gas-phase dissociative electron attachment e⁻ + SbH2(NHMe) → SbH(NHMe) + H⁻
functional: PBE0-D3(BJ)//ωB97X-D3(BJ)
remark: not checked against measurements
thermochemical onset at 0 K: 2.01 eV

the gas-phase dissociative electron attachment e⁻ + OH → O⁻ + H
functional: r²SCAN-D4//ωB97X-D3(BJ)
remark: not checked against measurements
thermochemical onset at 0 K: 2.94 eV

gas-phase dissociative electron attachment e⁻ + Ti(allyl)Cl3 → TiCl3 + allyl⁻
functional: B2GP-PLYP-D3(BJ)//ωB97X-D3(BJ)
remark: not checked against measurements
thermochemical onset at 0 K: 1.57 eV

gas-phase dissociative electron attachment e⁻ + SeMe(NCO) → SeMe + NCO⁻
functional: CCSD(T)//ωB97X-D3(BJ)
remark: not checked against measurements
thermochemical onset at 0 K: -0.96 eV